DFT results

La$_4$ScMg$_3$ intermetallic (#123) by r²SCAN → n(La 5d) per atom summed over filled states 2.7, occupied La 5d band center relative to the Fermi level -1.10 eV, n(La 4f) per atom summed over filled states 0.1, occupied La 4f band center relative to the Fermi level -0.62 eV, n(Sc 3d) per atom summed over filled states 1.5, occupied Sc 3d band center relative to the Fermi level -0.85 eV